crystal & space group & case & theory & remark & result \\
\hline
amorphous In-Ga-Zn oxide (In:Ga:Zn = 1:1:2) & - & O atom (bonded to 3 In; to 4 In without the defect; 3.74 Å from the defect) at interstitial H (charge +1; as a hydroxyl; nearest metals Ga at 2.4 Å, Zn at 2.5 Å, Ga at 2.7 Å, Zn at 2.8 Å and In at 2.9 Å) & HSE06 on r²SCAN geometries & such values missed their lab check; a learned potential made the glass & ¹⁷O quadrupolar coupling constant C_Q -3.92 MHz \\
bare tetragonal SrTiO3(001), SrO-ended & - & ordered monolayer of the phosphonic acid C8H19O3P (R-PO(OH)2 → RPO3H* + H*, R = octyl, H* on a surface anion), 3.3 molecules per nm², 1 per cell & BEEF-vdW on rev-vdW-DF2 geometries & not checked against measurements & grafting energy per molecule from the vapour onto the ungrafted surface (favourable when negative) -3.23 eV \\
Zr(CH3CH(CH2)CH3)I3 adsorbed on Al-terminated D023-ZrAl3(110) & - & - & r²SCAN+rVV10//rev-vdW-DF2 & the same calculation in rev-vdW-DF2 missed its lab check & formation energy taking Zr(s), CH₄(g), HI(g) and H₂(g) as the reference states -4.09 eV \\
amorphous In₂O₃ & - & In atom (bonded to 6 O; 2.84 Å from the defect) at two interstitial H from a split H2 (charge 0; as one H on metal and a hydroxyl; the metals nearest to either H are In at 1.7 Å, In at 2.7 Å, In at 2.8 Å, In at 2.9 Å and In at 3.2 Å) & r2SCAN & such values missed their lab check, which had only other elements; a learned potential made the glass; includes a lasting rearrangement of the glass & ¹¹⁵In quadrupolar coupling constant C_Q -284 MHz; EFG asymmetry parameter η 0.38 \\
an O vacancy near the interface of HfO2 on In-terminated InP(001) & - & 0.3 Å into the amorphous HfO2 from interface 1, the upper cation-terminated (001) face of InP against HfO2, total charge +1, reaction: H in the O vacancy → the vacancy + H on a nearby anion & r2SCAN & one path at one site in one model; only H's modes are counted; not checked against measurements & ΔE_ZPE‡ (forward, H) -0.054 eV; zero-point energy of the transition state minus that of the reactant state, with deuterium -0.038 eV; zero-point energy correction to the reverse barrier for hydrogen -0.151 eV; ΔE_ZPE,rev (D) -0.107 eV; ZPE correction to the reaction energy (H) 0.097 eV; reaction ZPE change, products minus reactants, with D 0.069 eV \\
wurtzite GaN & P6₃mc & indium on the gallium site neighboring a hydrogen interstitial defect, net spin 1 μB at charge 0 and 0 μB at charge -1, in a metastable form at charge 0 & r2SCAN & one charge is never the lowest (negative U); the pair isn't bound at some charges; such energies were too low in their lab check & vertical emission energy for radiative capture of an electron by the defect in charge state 0 0.15 eV; Franck-Condon photoionization energy for electron release from charge -1 1.62 eV; vertical photoluminescence energy for hole capture at charge -1 0.74 eV; E_abs for hole photoemission to the valence band from q = 0 (vertical) 2.22 eV \\
V_O with 2 La replacing 2 adjacent Hf near the a-HfO₂/a-SiO₂ interface & - & 5.5 Å into the amorphous HfO2 from interface 1 & HSE06 & one site in one model & total spin magnetization in charge state 0 0.00 Bohr magnetons \\
gaseous WF3(OH) & - & name: trifluoro(hydroxo)tungsten & G0W0@ωB97X-D3(BJ)//ωB97X-D3(BJ) & not checked against measurements & ionisation energy of occupied level 7, counted from the highest, degenerate levels grouped 16.2 eV; ionisation energy of occupied level 8, counted from the highest, degenerate levels grouped 16.3 eV; ionisation energy of occupied level 9, counted from the highest, degenerate levels grouped 17.2 eV; ionisation energy of occupied level 10, counted from the highest, degenerate levels grouped 17.9 eV; ionisation energy of occupied level 11, counted from the highest, degenerate levels grouped 19.8 eV; ionisation energy of occupied level 12, counted from the highest, degenerate levels grouped 32.2 eV \\